H_i at the a-SiO2/a-InGaZnO4 interface (model no. 2), z = 4.0 Å into a-SiO2 (z = 0 at interface 2), nearest bonded atoms 1 O at q = +1 and 1 Si at q = -1
functional: HISS
remark: one site in one model; a metastable level in HSE06; the same calculation in HSE06 missed its lab check
Fermi level above the amorphous InGaZnO4 VBM at which charge states 0 and -1 have equal formation energy: 3.13 eV

F occupying the oxygen site in amorphous 5:1:3 In-Ga-Zn oxide, first coordination shell of the O site before defect formation: Ga 1.92 Å, Zn 2.14 Å, In 2.26 Å, In 2.28 Å
functional: HSE06 (relaxed in HSE06)
remark: a learned potential made the glass; not checked against measurements; one site in one model
incorporation energy of ½F2 into the O vacancy (initial charge 0, final charge +1, Fermi energy at the CBM, negative if exothermic): -4.91 eV